Calculated properties

SnGeSeTe (#47), under 2 GPa / PET-MAD-S 1.6 (machine-learned potential) / atomic volume 26.4 Å^3/atom
HfSiC₂ (#115) / PET-MAD-S 1.6 (machine-learned potential) / atomic volume 12.9 Å^3/atom
NiPtCu₁₂ (#2) / EAM (force field) / atomic volume 11.7 Å^3/atom
BaV2SnO6 (P4/mmm) / DFT-PBEsol (remark: doubtful) / atomic volume 11.5 Å^3/atom